DFT results

α-cristobalite SiO2(101) with 4.9 single silanols per nm², etch step (*O)3SiCl + HF(g) + H2O(g) → (*O)3SiF + HCl(g) + H2O(g) (HF replacing Cl, with H2O as the proton's relay), 1.63 nm² cell / r2SCAN+rVV10 (remark: not checked against measurements) / ΔE_ads of the co-adsorbed reactant pair (negative if favorable): -1.30 eV / ΣE(isolated products) − ΣE(isolated reactants): -0.43 eV / ΔE_rxn (separated reactants → separated products, best site found): -0.53 eV